Simulation summary

InGaZnO4 (amorphous, quench rate = 270 K/ps), O atom (bonded to 1 In and 2 Ga; 3.04 Å from the defect) at interstitial H (charge -1; as a hydroxyl; nearest metals Zn at 2.5 Å, Ga at 2.8 Å, In at 2.9 Å, Zn at 3.0 Å and Ga at 3.1 Å)
functional: DFT-r2SCAN
remark: such values missed their lab check; a learned potential made the glass; metals trap two of the electrons, and in HSE06 such forms are almost never as stable as charge +1; includes a lasting rearrangement of the glass
quadrupole coupling C_Q of ¹⁷O: 5.24 MHz
field-gradient asymmetry η: 0.38